First-principles data

(102)-oriented BeRu4TiSi2 surface (#141) by r2SCAN meta-GGA → surface formation energy 2.49 J m-2
Ag3CuMg4Sb4 (#120) by r2SCAN+rVV10 → ρ 6.23 g cm⁻³, ΔE vs. competing phases 53 meV/atom, energy of cohesion 2.91 eV atom⁻¹